* Cs3SrCu2(SCN)7 [I-42m]: hybrid DFT (HSE06) calculated least direct gap 4.42 eV, calculated band gap with spin-orbit coupling 4.40 eV